Crystal	Symmetry	Theory	Result
MgHfNi2	Fm-3m	DFT-r2SCAN	⟨q_Bader⟩(Mg) 1.57 e; ⟨q_Bader⟩(Hf) 1.41 e; ⟨q_Bader⟩(Ni) -1.49 e
VAs2O7	P21	r2SCAN+U	⟨q_Bader⟩(V) 2.33 e; ⟨q_Bader⟩(As) 2.87 e; ⟨q_Bader⟩(O) -1.15 e
ZnAs2O4	P4_2/mbc	DFT-r2SCAN	⟨q_Bader⟩(Zn) 1.41 e; ⟨q_Bader⟩(As) 1.79 e; ⟨q_Bader⟩(O) -1.25 e
W3MoSe2S6	P-6m2	r2SCAN+rVV10	⟨q_Bader⟩(W) 1.35 e; ⟨q_Bader⟩(Mo) 1.32 e; ⟨q_Bader⟩(Se) -0.56 e; ⟨q_Bader⟩(S) -0.71 e